Relaxed structures from a DFT study of these cases:
- tetrakis(dimethylamido)zirconium adsorbed on a full inhibitor layer of butanethiol (bound by BuSH + OH* → C4H9S* + H2O; 3.0 per nm²) on hydroxylated monoclinic ZrO2(-111), with 4.5 bridging OH per nm²
- the reaction O-H* + Zr(NMe2)4 → O-Zr(NMe2)3* + HNMe2 (Zr(NMe2)4 = tetrakis(dimethylamido)zirconium) at a full inhibitor layer of butanethiol (bound by BuSH + OH* → C4H9S* + H2O; 3.0 per nm²) on hydroxylated monoclinic ZrO2(-111), with 4.5 bridging OH per nm²
- the reaction [C4H9S]* + Zr(NMe2)4 → NMe2* + [C4H9S]Zr(NMe2)3 (Zr(NMe2)4 = tetrakis(dimethylamido)zirconium) at a full inhibitor layer of butanethiol (bound by BuSH + OH* → C4H9S* + H2O; 3.0 per nm²) on hydroxylated monoclinic ZrO2(-111), with 4.5 bridging OH per nm²
- tetrakis(dimethylamido)zirconium adsorbed on a full inhibitor layer of butanethiol (bound by BuSH + OH* → C4H9S* + H2O; 3.0 per nm²), less one molecule per cell, on hydroxylated monoclinic ZrO2(-111), with 4.5 bridging OH per nm²
- the reaction O-H* + Zr(NMe2)4 → O-Zr(NMe2)3* + HNMe2 (Zr(NMe2)4 = tetrakis(dimethylamido)zirconium) at a full inhibitor layer of butanethiol (bound by BuSH + OH* → C4H9S* + H2O; 3.0 per nm²), less one molecule per cell, on hydroxylated monoclinic ZrO2(-111), with 4.5 bridging OH per nm²
- the reaction Zr(NMe2)4 → Zr(NMe2)3* + NMe2* (Zr(NMe2)4 = tetrakis(dimethylamido)zirconium) at a full inhibitor layer of butanethiol (bound by BuSH + OH* → C4H9S* + H2O; 3.0 per nm²), less one molecule per cell, on hydroxylated monoclinic ZrO2(-111), with 4.5 bridging OH per nm²
- the reaction Zr(NMe2)4 → Zr(NMe2)4* (between the inhibitors; Zr(NMe2)4 = tetrakis(dimethylamido)zirconium) at a full inhibitor layer of butanethiol (bound by BuSH + OH* → C4H9S* + H2O; 3.0 per nm²), less one molecule per cell, on hydroxylated monoclinic ZrO2(-111), with 4.5 bridging OH per nm²
- the reaction [C4H9S]* + Zr(NMe2)4 → NMe2* + [C4H9S]Zr(NMe2)3 (Zr(NMe2)4 = tetrakis(dimethylamido)zirconium) at a full inhibitor layer of butanethiol (bound by BuSH + OH* → C4H9S* + H2O; 3.0 per nm²), less one molecule per cell, on hydroxylated monoclinic ZrO2(-111), with 4.5 bridging OH per nm²

They can include metastable forms and reference structures, such as a clean host or a free molecule. Learned potentials proposed many of the starting structures, and made any amorphous part.

A slab (C16H44O74S4Zr36), relaxed in r2SCAN+rVV10 with the first 45 atoms held:
174
Lattice="11.9703 0 0 -4.9808 11.1149 0 0 0 30" pbc="T T F"
H 0.136 2.003 6.001
H 6.455 5.707 6.001
H 0.808 9.414 6
H 7.439 2.711 6.131
H 1.79 6.416 6.131
H -3.862 10.115 6.135
O -0.314 2.757 6.399
O 6.005 6.461 6.4
O 0.357 10.167 6.4
O 7.946 3.331 6.665
O 2.297 7.037 6.664
O -3.355 10.739 6.665
O 10.665 0.424 7.316
O 5.014 4.129 7.315
O -0.636 7.834 7.316
O 4.149 0.677 7.63
O 8.146 0.699 7.563
Zr 9.684 2.355 7.648
O -1.501 4.382 7.631
O 2.496 4.404 7.561
Zr 4.033 6.059 7.648
O -3.155 8.109 7.562
O 4.819 8.087 7.63
Zr -1.617 9.764 7.648
Zr 3.741 2.632 8.046
Zr -1.91 6.337 8.046
Zr 4.411 10.042 8.046
Zr 6.226 0.108 8.101
Zr 0.575 3.813 8.1
Zr 6.894 7.518 8.101
O 1.751 2.014 8.175
O 8.07 5.719 8.178
O 2.42 9.424 8.178
Zr 0.501 0.4 8.405
Zr 6.821 4.106 8.405
Zr 1.17 7.811 8.405
O 5.89 2.14 8.743
O 0.24 5.845 8.743
O 6.559 9.55 8.743
O -0.659 2.231 9.026
O 5.661 5.936 9.027
O 0.01 9.641 9.027
O 8.57 3.07 9.241
O 2.919 6.775 9.241
O -2.731 10.48 9.241
O 3.801 3.003 9.996
O -1.857 6.722 9.979
O 4.459 10.416 9.99
O 6.681 0.192 10.329
O 1.029 3.881 10.309
O 7.345 7.593 10.301
O 0.244 0.322 10.542
O 6.566 4.012 10.542
O 0.911 7.732 10.54
Zr -0.093 5.735 10.845
Zr 6.222 9.437 10.842
Zr 5.555 2.035 10.865
O 4.917 7.87 11.046
O 4.253 0.467 11.063
O -1.4 4.168 11.051
Zr 6.053 6.026 11.132
Zr -0.27 2.331 11.174
Zr 0.397 9.746 11.179
Zr 8.628 3.543 11.262
Zr 2.963 7.243 11.262
Zr -2.686 10.97 11.265
O 9.734 1.723 11.408
O 4.101 5.43 11.418
O -1.554 9.156 11.43
Zr 8.426 0.15 11.594
Zr 2.778 3.861 11.587
Zr -2.873 7.577 11.568
O 1.798 1.875 11.897
O 8.118 5.566 11.877
O 2.459 9.261 11.892
O 7.305 1.99 12.12
O 1.649 5.689 12.052
O -4.001 9.409 12.059
O -1.108 6.651 12.413
O 5.213 10.319 12.443
O 4.57 2.929 12.477
O 6.123 6.505 13.146
O -0.231 2.747 13.192
O 0.486 10.234 13.229
O 8.969 3.652 13.447
O 3.3 7.323 13.456
O -2.363 11.077 13.452
O 8.089 0.014 13.708
O 2.473 3.772 13.69
O -3.206 7.462 13.668
Zr 7.871 5.468 14.029
Zr 2.225 9.139 14.046
Zr 1.5 1.779 14.06
Zr 7.752 2.061 14.322
O 6.584 3.897 14.338
O 0.925 7.58 14.31
Zr -3.549 9.483 14.314
O 0.244 0.181 14.35
Zr 4.58 3.323 14.437
Zr 2.053 5.74 14.352
Zr -1.089 7.002 14.367
Zr 5.246 10.672 14.392
O 0.068 5.17 14.553
Zr 5.078 7.268 14.66
O 6.468 8.876 14.661
Zr -0.64 11.034 14.735
O 5.813 1.48 14.763
O 9.795 1.53 14.785
Zr -1.307 3.599 14.777
O -1.476 9.004 14.771
O 4.153 5.342 14.929
O 3.324 1.788 15.116
O -2.349 5.505 15.128
O 4.007 9.101 15.136
O 0.451 2.704 15.741
O 6.757 6.384 15.717
H 7.279 7.037 16.2
H 0.987 3.315 16.273
S 0.994 9.804 16.375
H 7.881 0.148 16.731
S 8.788 2.942 16.674
H 0.112 7.198 16.699
S -2.939 10.105 16.722
H 5.83 2.798 16.814
S 2.068 5.819 16.887
H 0.319 0.67 17.01
H 6.125 9.564 16.97
H 5.28 4.467 17.081
H 7.829 5.118 17.128
H -0.317 5.532 17.182
C 2.034 10.966 17.327
C 0.386 6.355 17.353
H 6.431 0.753 17.521
C 5.552 3.531 17.585
C -4.314 10.938 17.605
C 8.035 4.236 17.727
H 3.502 2.81 17.751
C 6.508 9.979 17.912
H 5.588 7.289 17.973
C 4.37 2.999 18.385
H -1.333 8.199 18.366
H 3.171 9.496 18.393
H 5.686 10.551 18.36
H 1.086 0.221 18.533
C 6.779 3.779 18.46
H 8.809 4.494 18.454
H 7.806 8.357 18.462
C 2.493 10.325 18.627
C 0.283 6.846 18.785
C 6.882 8.818 18.83
H 4.63 2.06 18.883
H -1.855 6.614 18.907
H 1.032 7.628 18.944
C 5.789 7.762 18.94
H 8.922 0.764 19.011
H 7.002 2.87 19.027
C -1.108 7.399 19.081
H 1.63 9.882 19.136
H 4.067 3.715 19.152
H 6.525 4.549 19.198
H 4.846 8.184 19.291
H 0.528 6.029 19.472
C 8.146 0.216 19.557
H 6.072 6.967 19.633
H 7.12 9.214 19.824
H 7.404 0.965 19.851
C -1.24 7.931 20.5
H 4.551 9.987 20.553
H -2.237 8.335 20.684
H -0.519 8.733 20.681
C 3.75 10.685 20.805
H -1.054 7.147 21.238
H 2.986 10.125 21.351
H 9.145 0.318 21.483

A slab (C24H68N4O74S4Zr37), relaxed in r2SCAN+rVV10 with the first 45 atoms held:
211
Lattice="11.9703 0 0 -4.9808 11.1149 0 0 0 32.5" pbc="T T F"
H 0.136 2.003 6.001
H 6.455 5.707 6.001
H 0.808 9.414 6
H 7.439 2.711 6.131
H 1.79 6.416 6.131
H -3.862 10.115 6.135
O -0.314 2.757 6.399
O 6.005 6.461 6.4
O 0.357 10.167 6.4
O 7.946 3.331 6.665
O 2.297 7.037 6.664
O -3.355 10.739 6.665
O 10.665 0.424 7.316
O 5.014 4.129 7.315
O -0.636 7.834 7.316
O 4.149 0.677 7.63
O 8.146 0.699 7.563
Zr 9.684 2.355 7.648
O -1.501 4.382 7.631
O 2.496 4.404 7.561
Zr 4.033 6.059 7.648
O -3.155 8.109 7.562
O 4.819 8.087 7.63
Zr -1.617 9.764 7.648
Zr 3.741 2.632 8.046
Zr -1.91 6.337 8.046
Zr 4.411 10.042 8.046
Zr 6.226 0.108 8.101
Zr 0.575 3.813 8.1
Zr 6.894 7.518 8.101
O 1.751 2.014 8.175
O 8.07 5.719 8.178
O 2.42 9.424 8.178
Zr 0.501 0.4 8.405
Zr 6.821 4.106 8.405
Zr 1.17 7.811 8.405
O 5.89 2.14 8.743
O 0.24 5.845 8.743
O 6.559 9.55 8.743
O -0.659 2.231 9.026
O 5.661 5.936 9.027
O 0.01 9.641 9.027
O 8.57 3.07 9.241
O 2.919 6.775 9.241
O -2.731 10.48 9.241
O 3.792 3 10.004
O -1.851 6.719 9.979
O 4.46 10.421 9.98
O 6.67 0.209 10.329
O 1.03 3.88 10.32
O 7.349 7.59 10.302
O 0.246 0.326 10.535
O 6.569 4.012 10.545
O 0.91 7.717 10.54
Zr 6.224 9.442 10.842
Zr 5.523 2.054 10.907
Zr -0.087 5.729 10.853
O 4.24 0.459 11.056
O -1.395 4.169 11.071
Zr 6.061 6.016 11.127
O 4.924 7.876 11.066
Zr 0.401 9.738 11.138
Zr -0.264 2.338 11.168
Zr 2.973 7.231 11.248
Zr 8.63 3.55 11.269
Zr -2.693 10.976 11.275
O 9.73 1.744 11.394
O 4.099 5.423 11.402
O -1.548 9.153 11.446
Zr 8.42 0.176 11.569
Zr 2.813 3.824 11.638
Zr -2.868 7.573 11.564
O 2.476 9.274 11.838
O 1.764 1.875 11.92
O 8.132 5.561 11.888
O 7.302 2.012 12.145
O 1.654 5.664 12.082
O -3.997 9.414 12.06
O -1.12 6.634 12.421
O 5.232 10.411 12.401
O 4.536 2.888 12.521
O 6.107 6.411 13.129
O -0.271 2.718 13.235
O 0.498 10.245 13.171
O 3.293 7.335 13.411
O 8.952 3.635 13.495
O -2.383 11.078 13.478
O 8.084 0.029 13.677
O -3.183 7.472 13.667
O 2.482 3.748 13.77
Zr 2.249 9.135 13.978
Zr 1.438 1.791 14.131
Zr 7.857 5.454 14.053
O 0.87 7.633 14.141
Zr 7.737 2.078 14.321
Zr 2.023 5.778 14.306
Zr -3.598 9.451 14.333
Zr -1.111 7.036 14.374
O 6.398 8.856 14.365
Zr 5.231 10.679 14.355
O 0.255 0.137 14.538
O 6.55 3.896 14.451
O 0.068 5.208 14.596
Zr 5.081 7.271 14.608
Zr -0.598 11.026 14.629
O 5.754 1.494 14.729
Zr 4.517 3.369 14.652
Zr -1.241 3.583 14.84
O 9.751 1.525 14.864
O 4.072 5.408 14.926
O -1.537 9.084 14.942
O -2.328 5.506 15.111
O 4.02 9.109 15.082
O 3.178 1.662 15.352
O 6.751 6.421 15.658
O 0.632 2.722 15.799
H 7.314 7.105 16.12
S 1.181 9.887 16.262
H -0.054 7.795 16.563
H 5.797 9.429 16.595
H 3.409 10.585 16.71
S 8.886 3.074 16.79
S 1.939 6.452 16.783
H 4.004 0.107 16.933
N 4.302 3.429 16.935
S -3.844 8.868 16.867
H 7.271 0.819 16.977
H 5.187 1.491 17.021
H -0.433 6.103 17.012
C 2.445 10.867 17.138
H 5.557 5.113 17.211
C 0.236 6.947 17.201
H 8.951 5.409 17.339
H 6.267 2.802 17.415
H 7.322 4.8 17.378
C 5.235 2.449 17.52
Zr 2.204 2.484 17.46
H 3.848 5.432 17.474
C 6.456 9.304 17.457
H -0.629 2.14 17.634
C 4.63 4.693 17.607
H 0.628 4.422 17.667
C 8.337 4.581 17.698
H -1.725 9.834 17.716
H -1.111 4.282 17.889
H 5.883 7.278 17.916
C -1.416 10.871 17.858
H 6.529 10.278 17.952
N 2.476 0.611 18.244
C -0.15 3.981 18.306
N -0.045 2.517 18.382
C 5.831 8.267 18.387
H 4.762 8.492 18.498
H 5.051 2.307 18.591
H -1.976 7.922 18.592
C 2.456 10.544 18.626
H -0.595 10.898 18.593
H 4.749 4.529 18.681
C 0.124 7.41 18.653
H 0.502 8.435 18.714
H 2.439 9.457 18.758
H 4.577 10.658 18.883
H 8.744 1.07 19.08
H 2.094 5.277 19.077
H 1.546 10.933 19.099
C 8.404 4.503 19.22
H -1.642 6.309 19.166
C -1.288 7.342 19.214
H -3.729 10.317 19.233
C 8.665 0.006 19.314
H -0.041 4.41 19.298
H 0.785 6.805 19.281
N 2.657 3.263 19.388
C 1.9 0.054 19.458
H 7.511 2.554 19.462
H 9.423 4.264 19.54
H 8.213 5.517 19.595
H 7.548 7.992 19.645
H 11.308 0.969 19.667
C -0.588 2.053 19.663
H 6.411 3.883 19.714
H 10.384 2.465 19.834
C 6.477 8.193 19.764
C 7.435 3.551 19.905
C 2.42 4.61 19.873
H 1.353 0.799 20.021
H 3.689 1.57 20.136
H -2.287 10.79 20.114
H 5.921 6.141 20.182
H 3.339 5.048 20.291
H 6.398 9.174 20.251
C 3.38 2.567 20.438
H 0.074 2.377 20.468
C 5.836 7.129 20.643
H 4.288 3.124 20.724
H 1.673 4.634 20.688
C -1.345 7.83 20.656
H -0.992 8.862 20.732
H 4.77 7.329 20.785
C 3.664 10.902 20.819
H -2.361 7.795 21.056
H 3.616 9.835 21.058
H 9.535 0.195 21.302
H 7.774 0.267 21.272
H -0.709 7.218 21.302
H 2.778 2.475 21.36
C 7.676 3.478 21.406
H 8.672 3.083 21.628
H 6.303 7.082 21.628
H 6.946 2.834 21.9
H 7.607 4.47 21.86

A slab (C22H61N3O74S4Zr37), relaxed in r2SCAN+rVV10 with the first 45 atoms held:
201
Lattice="11.9703 0 0 -4.9808 11.1149 0 0 0 32.5" pbc="T T F"
H 0.136 2.003 6.001
H 6.455 5.707 6.001
H 0.808 9.414 6
H 7.439 2.711 6.131
H 1.79 6.416 6.131
H -3.862 10.115 6.135
O -0.314 2.757 6.399
O 6.005 6.461 6.4
O 0.357 10.167 6.4
O 7.946 3.331 6.665
O 2.297 7.037 6.664
O -3.355 10.739 6.665
O 10.665 0.424 7.316
O 5.014 4.129 7.315
O -0.636 7.834 7.316
O 4.149 0.677 7.63
O 8.146 0.699 7.563
Zr 9.684 2.355 7.648
O -1.501 4.382 7.631
O 2.496 4.404 7.561
Zr 4.033 6.059 7.648
O -3.155 8.109 7.562
O 4.819 8.087 7.63
Zr -1.617 9.764 7.648
Zr 3.741 2.632 8.046
Zr -1.91 6.337 8.046
Zr 4.411 10.042 8.046
Zr 6.226 0.108 8.101
Zr 0.575 3.813 8.1
Zr 6.894 7.518 8.101
O 1.751 2.014 8.175
O 8.07 5.719 8.178
O 2.42 9.424 8.178
Zr 0.501 0.4 8.405
Zr 6.821 4.106 8.405
Zr 1.17 7.811 8.405
O 5.89 2.14 8.743
O 0.24 5.845 8.743
O 6.559 9.55 8.743
O -0.659 2.231 9.026
O 5.661 5.936 9.027
O 0.01 9.641 9.027
O 8.57 3.07 9.241
O 2.919 6.775 9.241
O -2.731 10.48 9.241
O 3.796 2.994 10.003
O -1.855 6.715 9.979
O 4.453 10.413 9.985
O 6.671 0.205 10.333
O 1.03 3.877 10.319
O 7.346 7.589 10.299
O 0.243 0.322 10.535
O 6.57 4.009 10.547
O 0.912 7.724 10.536
Zr -0.091 5.731 10.85
Zr 6.221 9.442 10.845
Zr 5.531 2.05 10.904
O 4.245 0.459 11.072
O -1.395 4.17 11.079
Zr 6.064 6.015 11.126
O 4.924 7.876 11.071
Zr 0.4 9.74 11.145
Zr -0.269 2.333 11.166
Zr 2.973 7.238 11.248
Zr 8.629 3.546 11.273
Zr -2.692 10.964 11.271
O 9.724 1.738 11.385
O 4.1 5.426 11.402
O -1.551 9.155 11.432
Zr 8.42 0.168 11.584
Zr 2.812 3.832 11.623
Zr -2.871 7.574 11.565
O 1.773 1.863 11.909
O 8.137 5.56 11.886
O 2.461 9.271 11.862
O 1.656 5.675 12.062
O -4 9.41 12.057
O 7.303 2.003 12.153
O -1.097 6.672 12.413
O 5.227 10.405 12.416
O 4.549 2.9 12.517
O 6.119 6.419 13.125
O -0.279 2.677 13.221
O 0.482 10.217 13.2
O 3.279 7.339 13.418
O 8.955 3.635 13.49
O -2.39 11.062 13.484
O 8.074 0.014 13.696
O 2.461 3.74 13.734
O -3.186 7.467 13.662
Zr 2.234 9.13 14.011
Zr 1.437 1.761 14.076
Zr 7.861 5.453 14.058
Zr 7.745 2.073 14.334
Zr 2.025 5.75 14.282
O 0.899 7.602 14.285
Zr -3.594 9.44 14.35
O 6.563 3.885 14.447
Zr -1.111 7.023 14.374
O 6.392 8.852 14.381
Zr 5.225 10.67 14.375
O 0.252 0.131 14.539
O 0.048 5.187 14.511
Zr 4.537 3.354 14.615
Zr 5.086 7.266 14.604
Zr -0.601 11.023 14.661
O 5.768 1.477 14.757
O 9.744 1.52 14.846
Zr -1.256 3.58 14.838
O 4.095 5.384 14.858
O -1.533 9.069 14.941
O -2.331 5.515 15.113
O 4.004 9.091 15.112
O 3.192 1.719 15.267
O 6.745 6.418 15.665
O 0.587 2.744 15.772
H 7.31 7.101 16.125
S 1.102 9.846 16.343
H -0.004 7.208 16.635
H 5.846 9.469 16.654
H 3.328 10.633 16.679
S 8.943 3.088 16.795
S 1.981 5.89 16.833
H 7.149 0.834 16.941
S -3.793 8.869 16.866
N 4.3 3.494 16.977
H -1.327 11.1 17.001
H 4.972 1.483 17.127
C 2.374 10.897 17.139
Zr 2.091 2.859 17.209
H 4.275 5.611 17.177
H -0.37 5.584 17.301
C 0.324 6.428 17.341
H 7.569 4.988 17.376
H 6.2 2.699 17.453
H 5.828 4.854 17.483
H 9.263 5.35 17.5
C 6.531 9.342 17.497
C 5.14 2.449 17.584
C 4.751 4.742 17.609
C 8.512 4.6 17.754
C 3.304 0.009 18.033
H 5.929 7.331 17.985
H 6.641 10.316 17.981
N 2.309 1.035 18.234
H -2.082 10.131 18.229
H -1.5 8.113 18.352
H -0.9 3.365 18.458
C 5.93 8.32 18.458
H 4.877 8.579 18.632
C 2.472 10.64 18.637
H 4.195 0.148 18.665
H 4.962 2.354 18.665
H 4.54 4.753 18.687
C 0.341 7.077 18.715
H 1.006 7.944 18.671
H 4.609 10.804 18.719
H 2.465 9.559 18.817
N 1.132 3.558 18.855
H 8.773 1.191 19.03
H 1.587 11.044 19.144
C 8.726 0.119 19.236
C -1.046 7.52 19.153
C -0.234 3.649 19.276
C 8.468 4.417 19.27
H -1.691 6.643 19.275
H 7.35 2.579 19.383
H 0.775 6.386 19.443
C 1.634 0.706 19.483
H -3.682 10.776 19.468
H 3.1 3.54 19.6
H 6.383 4.012 19.632
H 9.418 4.011 19.619
H -0.5 4.663 19.604
H 7.71 8.009 19.615
H 0.768 1.339 19.653
H 8.395 5.423 19.705
C 6.653 8.232 19.795
C 7.353 3.564 19.856
C 2.086 3.838 19.905
H -0.449 2.98 20.128
H 2.135 4.905 20.163
H 6.088 6.189 20.244
H 2.31 0.8 20.35
H -0.393 9.215 20.33
H 6.619 9.213 20.284
C -1.021 8.327 20.443
C 6.042 7.178 20.708
H -2.021 8.662 20.726
C 3.856 10.969 20.73
H 1.855 3.27 20.816
H 4.99 7.395 20.91
H 3.853 9.895 20.94
H 9.757 0.272 21.142
H 7.997 0.298 21.271
H -0.616 7.738 21.27
C 7.51 3.411 21.363
H 8.457 2.924 21.609
H 6.563 7.122 21.665
H 6.705 2.811 21.794
H 7.501 4.385 21.858

A slab (C24H68N4O74S4Zr37), relaxed in r2SCAN+rVV10 with the first 45 atoms held:
211
Lattice="11.9703 0 0 -4.9808 11.1149 0 0 0 32.5" pbc="T T F"
H 0.136 2.003 6.001
H 6.455 5.707 6.001
H 0.808 9.414 6
H 7.439 2.711 6.131
H 1.79 6.416 6.131
H -3.862 10.115 6.135
O -0.314 2.757 6.399
O 6.005 6.461 6.4
O 0.357 10.167 6.4
O 7.946 3.331 6.665
O 2.297 7.037 6.664
O -3.355 10.739 6.665
O 10.665 0.424 7.316
O 5.014 4.129 7.315
O -0.636 7.834 7.316
O 4.149 0.677 7.63
O 8.146 0.699 7.563
Zr 9.684 2.355 7.648
O -1.501 4.382 7.631
O 2.496 4.404 7.561
Zr 4.033 6.059 7.648
O -3.155 8.109 7.562
O 4.819 8.087 7.63
Zr -1.617 9.764 7.648
Zr 3.741 2.632 8.046
Zr -1.91 6.337 8.046
Zr 4.411 10.042 8.046
Zr 6.226 0.108 8.101
Zr 0.575 3.813 8.1
Zr 6.894 7.518 8.101
O 1.751 2.014 8.175
O 8.07 5.719 8.178
O 2.42 9.424 8.178
Zr 0.501 0.4 8.405
Zr 6.821 4.106 8.405
Zr 1.17 7.811 8.405
O 5.89 2.14 8.743
O 0.24 5.845 8.743
O 6.559 9.55 8.743
O -0.659 2.231 9.026
O 5.661 5.936 9.027
O 0.01 9.641 9.027
O 8.57 3.07 9.241
O 2.919 6.775 9.241
O -2.731 10.48 9.241
O 3.797 2.992 9.987
O -1.845 6.729 9.981
O 4.459 10.425 10.003
O 6.689 0.184 10.328
O 1.034 3.896 10.304
O 7.342 7.606 10.318
O 0.24 0.318 10.541
O 6.561 4.007 10.546
O 0.918 7.733 10.541
Zr 5.577 2.018 10.843
Zr -0.094 5.734 10.842
Zr 6.191 9.463 10.894
O -1.407 4.179 11.014
O 4.905 7.872 11.038
O 4.254 0.46 11.056
Zr 6.05 6.035 11.149
Zr -0.273 2.335 11.153
Zr 0.403 9.749 11.162
Zr 8.622 3.55 11.261
Zr 2.97 7.245 11.255
Zr -2.685 10.973 11.261
O 9.748 1.739 11.428
O 4.087 5.425 11.404
O -1.55 9.152 11.434
Zr 8.477 0.142 11.645
Zr 2.772 3.853 11.572
Zr -2.88 7.573 11.558
O 1.771 1.87 11.884
O 8.123 5.569 11.858
O 2.46 9.271 11.906
O 7.31 1.978 12.116
O 1.64 5.694 12.092
O -3.993 9.415 12.082
O 4.539 2.881 12.432
O -1.086 6.635 12.432
O 5.217 10.329 12.51
O 6.132 6.514 13.138
O -0.218 2.872 13.155
O 0.486 10.23 13.224
O 8.95 3.677 13.434
O 3.28 7.333 13.427
O -2.385 11.079 13.447
O -3.214 7.449 13.643
O 2.434 3.748 13.67
O 8.096 0.033 13.769
Zr 7.851 5.481 14.021
Zr 2.249 9.154 14.032
Zr 1.473 1.8 14.063
Zr 7.739 2.075 14.313
O 6.565 3.88 14.31
Zr 2.079 5.751 14.307
Zr -3.604 9.463 14.26
O 0.255 0.167 14.364
Zr 4.565 3.268 14.362
Zr -1.081 7.024 14.368
O 0.933 7.63 14.406
O 6.459 8.842 14.61
Zr 5.25 10.704 14.633
Zr -1.292 3.618 14.73
O 0.141 5.238 14.729
O 4.198 5.252 14.663
Zr 5.031 7.27 14.7
Zr -0.648 11.035 14.676
O 5.786 1.478 14.762
O 9.799 1.633 14.812
O -1.575 9.013 14.784
O 3.287 1.755 15.128
O -2.321 5.515 15.098
O 3.982 9.074 15.105
O 0.369 2.662 15.649
O 6.725 6.363 15.693
H 8.647 0.089 16.414
H 6.489 5.709 16.359
S 0.832 9.859 16.435
H 0.374 2.373 16.631
S 8.484 2.975 16.673
S 3.137 6.273 16.683
H 6.552 8.603 16.831
H 6.35 4.017 16.866
S -3.165 10.207 16.925
H -1.443 8.617 16.998
N 5.605 10.487 17.005
C 4.236 10.912 17.313
H 6.913 0.654 17.501
C 7.233 3.994 17.519
H 8.183 7.411 17.511
H 4.904 8.526 17.493
C 5.834 9.112 17.464
H 1.988 3.693 17.638
H 7.618 5.011 17.636
C 6.045 0.035 17.728
H 5.167 0.69 17.703
C -2.199 8.869 17.737
H 2.542 2.032 17.781
H -0.31 4.229 17.843
H 1.138 7.058 17.779
H 3.651 10.107 17.762
H 9.172 0.677 17.957
C 2.207 7.117 18.004
H 2.468 8.176 17.995
N 0.495 2.315 18.22
C 1.884 2.776 18.233
H -2.297 6.779 18.167
C -2.975 7.644 18.207
H 6.245 9.045 18.496
Zr 0.081 0.274 18.623
H 10.543 3.101 18.622
C -0.383 3.417 18.585
H -1.676 9.324 18.578
H 4.663 3.423 18.734
H 6.77 2.36 18.82
C 6.805 3.446 18.873
H 5.324 5.019 18.932
H 3.16 0.523 19.071
H 2.064 9.846 19.111
C 1.168 10.47 19.09
H 0.327 9.778 19.202
H 2.229 2.99 19.254
C 5.431 3.986 19.279
H 2.357 5.399 19.287
C 2.514 6.481 19.354
H 6.653 6.664 19.444
H 7.559 3.692 19.629
H -0.105 3.848 19.559
H 3.58 6.616 19.585
C -3.492 7.804 19.63
H 7.98 8.773 19.72
H 4.685 9.188 19.822
H 8.024 5.723 20.031
N 5.556 11.1 19.979
C 2.866 0.26 20.088
C 7.541 6.702 20.081
H 7.09 0.912 20.248
H 5.351 1.032 20.161
H 0.605 6.943 20.235
N -3.531 11.106 20.192
C 6.171 0.318 20.271
H -2.631 7.863 20.307
H -1.522 10.499 20.389
C 1.668 7.048 20.489
C 4.66 10.074 20.454
H 3.626 10.436 20.48
H -0.711 1.871 20.599
H 1.852 8.122 20.578
H 9.498 1.695 20.699
H 3.167 1.084 20.755
C 10.454 1.163 20.825
C 5.162 3.93 20.776
H 4.15 4.269 21.008
H 7.208 6.856 21.109
H 5.275 2.917 21.17
H 5.862 4.571 21.318
H 4.912 9.764 21.482
C -3.79 10.617 21.531
C 1.08 10.735 21.622
H 0.206 10.08 21.661
H 7.137 10.335 21.656
H 1.729 5.297 21.772
C 1.949 6.366 21.823
H -3.172 9.734 21.763
H 1.957 10.119 21.83
H 10.559 0.903 21.889
H 3.002 6.472 22.1
H 1.441 0.263 22.287
H 5.969 0.346 22.433
H 1.349 6.794 22.629
